r2SCAN meta-GGA gives (111) cleavage with Sn replacing Au atoms at the fracture plane in cubic Au (Fm-3m, cubic) (3.39 Sn per nm² or 1 per 4 primitive cells of the plane, neutral cell, cut between atomic planes 2.38 Å apart) (remark: not checked against measurements) a change in unrelaxed cleavage energy per Sn atom with respect to the pristine crystal of -0.74 eV, a σ_max of the rigid traction–separation curve of 9.70 GPa and a relative change in cohesive strength (peak traction) vs. the pure crystal of -24.9 %.
PBEsol on rescaled r²SCAN geometries gives cleavage through a sheet of Sn on Cu sites in the (110) plane of Cu (Fm-3m) (2.77 Sn per nm² or 1 per 4 primitive cells of the plane, neutral cell, cut between atomic planes 1.26 Å apart) (remark: not checked against measurements) a change in unrelaxed cleavage energy per Sn atom with respect to the pristine crystal of -1.30 eV, a maximum traction under rigid separation (estimated at the r2SCAN peak-traction opening) of 20.2 GPa and a relative change in cohesive strength vs. the pure crystal (estimated at the r2SCAN peak-stress separation) of -16.1 %.
RPBE on rescaled PBEsol geometries predicts that (0001) cleavage with Sn replacing Co atoms at the fracture plane in hexagonal Co (P6_3/mmc, hexagonal) (4.78 Sn per nm² or 1 per 4 primitive cells of the plane, neutral cell, cut between atomic planes 1.98 Å apart) (remark: not checked against measurements) has a change in unrelaxed cleavage energy per Sn atom with respect to the pristine crystal of -1.32 eV, a σ_max of the rigid traction–separation curve (estimated at the PBEsol peak position) of 22.7 GPa and a relative change in maximum cleavage stress compared with the pristine crystal, estimated at the PBEsol peak-stress separation of -21.4 %.